## α-cristobalite SiO2(101) with 4.9 single silanols per nm², reaction O-H* + GaEt3 → O-GaEt2* + C2H6 (first ligand exchange), 1.63 nm² cell
r²SCAN+rVV10 results
d(H–C) at the TS (bond formed): 1.47 Å
d(Ga–O) at the TS (bond formed): 2.14 Å
TS bond length of the O–H bond that is cleaved: 1.19 Å
TS bond length of the Ga–C bond that is cleaved: 2.16 Å
lower bound on the TS imaginary frequency: 1131 1/cm